DFT results

Formula	Space group	System	Method	Number of singly occupied orbitals in the +3 charge state	Number of singly occupied orbitals in the +1 charge state	Number of singly occupied orbitals in the 0 charge state	Number of singly occupied orbitals in the -1 charge state
orthorhombic MgLi2Br4	Cmmm	selenium-for-bromine substitution (Se(Br)), on the 4j site with fractional coordinates 0, 0.26, 0.5	r2SCAN with HSE06 band edges	0.00	0.00	1	0.00